r2SCAN ΔSCF on HSE06 geometries predicts that an Al atom (bonded to 4 O at 1.81 to 2.06 Å; 1.7 Å from the defect's centre; at the interface) at an O vacancy (charge -2; 0.5 Å into the amorphous HfO2 from the interface) in a stack of all-amorphous HfO2-on-Al2O3 stack (remark: atoms' shifts narrowly missed their lab check; one small model of the interface; includes a wider rearrangement of the stack; the frozen core made Al's shifts 12% off in test molecules) has a core-level Al 2p binding-energy shift (relative to the mean line inside the amorphous Al2O3 without the defect) of -0.79 eV. HSE06 ΔSCF predicts that an Al atom (bonded to 3 O at 1.81 to 1.84 Å and 1 Al at 2.77 Å; 1.5 Å from the defect's centre; 2.0 Å into the amorphous Al2O3 from the interface) at an O vacancy (charge 0; 2.1 Å into the amorphous Al2O3 from the interface) in a stack of all-amorphous Al2O3-on-In3GaZn2O8 stack (remark: atoms' shifts narrowly missed their lab check; one small model of the interface; the frozen core made Al's shifts 12% off in test molecules) has a core-level Al 2p binding-energy shift (relative to the same atom without the defect) of -0.37 eV. PBEsol ΔSCF on HSE06 geometries gives an Al atom (bonded to 4 O at 1.76 to 2.02 Å and 1 S at 2.26 Å; bonded to the added S; 0.1 Å into the amorphous InGa3Zn2O8 from the interface) at an O vacancy with added S (charge 0; 0.6 Å into the amorphous Al2O3 from the interface) in a stack of amorphous Al2O3 on amorphous InGa3Zn2O8 (remark: atoms' shifts narrowly missed their lab check; one small model of the interface; includes a wider rearrangement of the stack; the frozen core made Al's shifts 12% off in test molecules; includes this model's interface dipole) a core-level Al 2p binding-energy shift (relative to the mean line inside the amorphous Al2O3 without the defect) of -0.54 eV, an initial-state part of the Al 2p shift (relative to the mean line inside the amorphous Al2O3 without the defect) of -0.14 eV and a final-state (screening) part of the Al 2p shift (relative to the mean line inside the amorphous Al2O3 without the defect) of -0.40 eV. PBEsol ΔSCF on HSE06 geometries predicts that an Al atom (bonded to 4 O at 1.80 to 1.88 Å; 1.9 Å from the defect's centre; 4.1 Å into the amorphous Al2O3 from the interface) at an O vacancy (charge +1; spin moment 1 μB; 4.4 Å into the amorphous Al2O3 from the interface) in a stack of amorphous-Al2O3/β-Ga2O3(-201) stack (remark: atoms' shifts narrowly missed their lab check; one small model of the interface; the glass has partly ordered; the mean of any spin-split line; the frozen core made Al's shifts 12% off in test molecules) has a core-level Al 2p binding-energy shift (relative to the mean line inside the amorphous Al2O3 without the defect) of 0.10 eV.